First-principles data

LAK on r²SCAN geometries gives an O atom (bonded to 3 In and 1 Ga; 1.80 Å from the defect) at interstitial H (charge +1; as a hydroxyl; nearest metals Ga at 2.5 Å, In at 2.6 Å, In at 2.7 Å, In at 2.8 Å and In at 2.8 Å) in amorphous 3:2:1 indium-gallium-zinc oxide (remark: such values missed their lab check; a learned potential made the glass) a ¹⁷O NMR quadrupolar coupling parameter C_Q of 3.05 MHz.
r²SCAN gives an O atom (bonded to 2 Ga; 2.50 Å from the defect) at an O vacancy holding one H (charge -1; as H on metal; the missing O was bonded to 3 Ga; nearest metals Ga at 1.8 Å, Ga at 1.8 Å, Ga at 1.9 Å, Zn at 3.6 Å and Ga at 3.6 Å) in amorphous Ga-Zn oxide (Ga:Zn = 5:1) (remark: such values missed their lab check; a learned potential made the glass; metals trap two of the electrons) a ¹⁷O NMR quadrupolar coupling parameter C_Q of -5.27 MHz and an asymmetry parameter η of the electric field gradient tensor of 0.77.
LAK on r²SCAN geometries predicts that an O atom (bonded to 2 In and 1 Ga; 3.78 Å from the defect) at interstitial H (charge +1; as a hydroxyl; nearest metals In at 2.5 Å, Zn at 2.6 Å, In at 2.6 Å, Zn at 2.7 Å and Zn at 2.8 Å) in amorphous 2:1:3 indium-gallium-zinc oxide (remark: such values missed their lab check; a learned potential made the glass) has a ¹⁷O NMR quadrupolar coupling parameter C_Q of 4.91 MHz.
LAK on r²SCAN geometries predicts that an O atom (bonded to 2 In and 1 Zn at 1.97 to 2.14 Å) in amorphous In-Zn-O with In:Zn = 2:1 (melt-quench model no. 6, without defects) (remark: such values missed their lab check; a learned potential made the glass) has a ¹⁷O NMR quadrupolar coupling parameter C_Q of 2.65 MHz.
LAK on r²SCAN geometries predicts that an O atom (bonded to 3 In; to 4 In without the defect; 2.77 Å from the defect) at an O vacancy (charge +2; the missing O was bonded to 4 In; nearest metals In at 2.4 Å, In at 2.4 Å, In at 2.6 Å, In at 2.7 Å and In at 3.6 Å) in amorphous In-Zn-O with In:Zn = 5:1 (remark: such values missed their lab check; a learned potential made the glass) has a ¹⁷O NMR quadrupolar coupling parameter C_Q of -3.11 MHz.
r²SCAN with semicore states predicts that an O atom (bonded to 2 In and 2 Zn at 1.96 to 2.18 Å) in amorphous In-Zn-O with In:Zn = 1:1 (melt-quench model no. 6, without defects) (remark: such values missed their lab check; a learned potential made the glass) has a ¹⁷O NMR quadrupolar coupling parameter C_Q of 1.96 MHz.
HSE06 on r²SCAN geometries gives an O atom (bonded to 1 In and 2 Ga; 3.64 Å from the defect) at interstitial H (charge -1; as H on metal; nearest metals Zn at 1.6 Å, Zn at 1.8 Å, Zn at 3.0 Å, Zn at 3.6 Å and Ga at 3.7 Å) in amorphous In-Ga-Zn oxide (In:Ga:Zn = 3:1:2) (remark: such values missed their lab check; a learned potential made the glass; usually not the lowest form at this charge; includes a lasting rearrangement of the glass) a ¹⁷O NMR quadrupolar coupling parameter C_Q of 5.82 MHz.
HSE06 on r²SCAN geometries predicts that an O atom (bonded to 1 Ga and 2 Zn; 3.04 Å from the defect) at an O vacancy (charge 0; the missing O was bonded to 2 Ga and 1 Zn; nearest metals Zn at 1.6 Å, Ga at 1.7 Å, Ga at 2.4 Å, Ga at 3.1 Å and Ga at 3.2 Å) in amorphous Ga-Zn-O with Ga:Zn = 2:1 (remark: such values missed their lab check; a learned potential made the glass) has a ¹⁷O NMR quadrupolar coupling parameter C_Q of 5.70 MHz.
LAK on r²SCAN geometries predicts that an O atom (bonded to 3 Ga; 2.79 Å from the defect) at an O vacancy holding one H (charge +1; as H on metal; the missing O was bonded to 1 In, 1 Ga and 1 Zn; nearest metals Ga at 1.9 Å, In at 2.2 Å, Zn at 2.2 Å, Ga at 3.4 Å and Ga at 3.6 Å) in amorphous 1:4:1 indium-gallium-zinc oxide (remark: such values missed their lab check; a learned potential made the glass) has a ¹⁷O NMR quadrupolar coupling parameter C_Q of 4.95 MHz.
HSE06 on r²SCAN geometries predicts that an O atom (bonded to 1 In, 1 Ga and 1 Zn; 2.85 Å from the defect) at an O vacancy (charge 0; the missing O was bonded to 1 In, 1 Ga and 1 Zn; nearest metals Ga at 1.6 Å, Zn at 1.6 Å, In at 1.9 Å, Ga at 3.5 Å and Ga at 3.6 Å) in InGaZnO4 (amorphous, quench rate = 3 K/ps) (remark: such values missed their lab check; a learned potential made the glass) has a ¹⁷O NMR quadrupolar coupling parameter C_Q of 5.50 MHz.
r²SCAN predicts that an O atom (bonded to 2 Ga and 1 Zn; 3.37 Å from the defect) at an O vacancy holding two H (charge 0; as two H on metals; the missing O was bonded to 2 Ga and 1 Zn; nearest metals Ga at 1.7 Å, Zn at 2.6 Å, Ga at 2.6 Å, Ga at 3.1 Å and Ga at 3.1 Å) in amorphous In-Ga-Zn oxide (In:Ga:Zn = 1:2:1) (remark: such values missed their lab check; a learned potential made the glass; includes a lasting rearrangement of the glass) has a ¹⁷O NMR quadrupolar coupling parameter C_Q of 4.88 MHz and an asymmetry parameter η of the electric field gradient tensor of 0.69.
LAK on r²SCAN geometries predicts that an O atom (bonded to 3 In and 1 Zn at 1.95 to 2.56 Å) in amorphous 10:1:1 indium-gallium-zinc oxide (melt-quench model no. 7, without defects) (remark: such values missed their lab check; a learned potential made the glass) has a ¹⁷O NMR quadrupolar coupling parameter C_Q of 2.01 MHz.